r²SCAN gives interstitial B at the B20 CoSi(001)/Ti-terminated TiN(111) interface (one solute atom per 1.15 nm², matched at 6:15 surface cells, rotated by 0°, TiN strained by 1.5% and -2.4%) (remark: not checked against measurements; an idealized interface, with no sites tried inside the TiN; the host has moments that may be an artifact; the interface was relaxed in a higher electronic state; the conductor would break within itself first) an interstitial-solute segregation energy to the CoSi fracture surface from bulk CoSi (negative for favorable segregation) of -2.08 eV.
RPBE on r2SCAN geometries gives the Ru vacancy at the unstable stacking fault for 1/3[11̄00](0001) slip in Ru in P6₃/mmc (remark: not checked against measurements; the reference site may not be converged) an E_seg at the site nearest the fault plane, negative for binding of -0.560 eV.
PBEsol + Boltzmann transport with a constant relaxation time gives Ir₂Al₉ in P2₁/c (r2SCAN structure, axes a < b < c) (remark: the same calculation in r2SCAN missed its lab check on Hall coefficients for a constant mean free path; a component's sign depends on the scattering that is assumed) a direction-averaged ordinary low-field Hall coefficient R_H at 295 K (negative for electrons) of 1.18 ×10⁻¹⁰ m³/C.
r2SCAN-D4//ωB97X-D3(BJ) gives the gas-phase silylation SiCl4 + SiHCl3 → Si2Cl6 + HCl (remark: not checked against measurements) an enthalpy change of the reaction at 298 K of 89.3 kJ/mol.
r²SCAN predicts that the bound H–vacancy pair, with the vacancy on the Al site, in NiAl in Pm3̄m (remark: not checked against measurements; the lone vacancy reconstructs, with one Ni atom moved from its own site to a site of Al) has a common logarithm of the vacancy content per matrix atom that puts half of the H in H–vacancy complexes at 100 °C of -9.6, a common logarithm of the vacancy content per matrix atom that puts half of the H in H–vacancy complexes at 400 °C of -5.4 and a common logarithm of the vacancy content per matrix atom that puts half of the H in H–vacancy complexes at 800 °C of -3.4.
r2SCAN+rVV10 gives an unsupported (100) thin film of brookite-phase TiO₂ with 3 cation layers (indexed on a 9.2 × 5.4 × 5.1 Å cell, bare) (remark: not checked against measurements; the k-mesh can miss a band edge) an electron affinity χ referenced to the bulk CBM on the side with the higher vacuum level of 5.48 eV and an E_ea relative to the bulk conduction-band edge (face with the lower vacuum energy) of 5.30 eV.
ωB97M-V/SMD//B3LYP-D4 gives the intermediate in the aqueous cleavage of the Si-H bond of SiH(SiH3)2-H (a cluster model of silicon) by NH2O⁻ (3 further explicit waters, etchant at 1 mol/L, associative path; at this point: adduct) a WBI of the Si–H bond to the leaving group of 0.90, a partial charge on the central Si from IAO population analysis of 0.37 e, an intrinsic atomic orbital (IAO) charge of the departing hydrogen of -0.17 e and a Si-O WBO (newly formed bond) of 0.33.
ωB97M-V//r2SCAN+rVV10 predicts that the reaction Be (adatom) + Ga (top layer) → Be (top layer) + Ga (adatom) (an adatom's exchange into the top layer) on clean GaN(11-20) (1.14 nm² cell) (remark: not checked against measurements) has an energy of reaction of -1.93 eV.
ωB97M-V//ωB97X-D3(BJ) predicts that gas-phase negative ion formation via e⁻ + SeO₂Br → SeOBr⁻ + O (remark: not checked against measurements; a ground state's spin is unsure) has a thermochemical threshold at 0 K of 0.08 eV.
transition-state theory on r2SCAN+rVV10 predicts that the reaction AsH3(g) → AsH2* + H* (dissociative adsorption; AsH2 goes to the Si atom and H to the Sb atom) at the two atoms of one dimer (bare Si and bare Sb) on clean Si(001)-2×1 (2.36 nm² cell) (remark: this method missed its lab check on barriers; a barrierless path may exist; a lower path may exist) has a log₁₀ of the rate of crossing the barrier from the gas, per free site, in s⁻¹, at p = 1 Torr and T = 400 °C of 0.8, a log₁₀ of the rate of crossing the barrier from the gas, per free site, in s⁻¹, at p = 1 Torr and T = 600 °C of 1.4, a log₁₀ of the rate of crossing the barrier from the gas, per free site, in s⁻¹, at p = 1 Torr and T = 800 °C of 1.8 and a log₁₀ of the rate of crossing the barrier from the gas, per free site, in s⁻¹, at p = 1 Torr and T = 1000 °C of 2.1.
HISS gives interstitial chlorine in low-density amorphous InGaZnO₄ (4.75 g/cm³) (at a site where it rests at charge -1 as a chloride ion, with Cl bonded to Zn at 2.39 Å, In at 2.54 Å, Fermi level at the conduction band minimum, against ½Cl2) (remark: a learned potential made the glass; not checked against measurements; one site in one model; includes a lasting rearrangement of the glass) a formation energy of the defect in the -1 charge state of -2.96 eV.
r2SCAN on r2SCAN+rVV10 geometries gives the reaction Si-O + H2O → Si-OH + H-O of one molecule with one Si-O bond in amorphous SiO₂ containing one OH for every six silicon atoms (simulated as Si₃₆O₇₅H₆) (at one 1.62 Å bond picked for a low product, with the attacked Si bonded to 4 O, and the leaving O to 2 Si at an angle of 152° to the bond) (remark: the same calculation in r2SCAN+rVV10 missed its lab check on reaction energies; the glass is a bond-switching model) a ΔE_rxn (vs. free molecule + empty glass, negative = favourable) of -0.69 eV.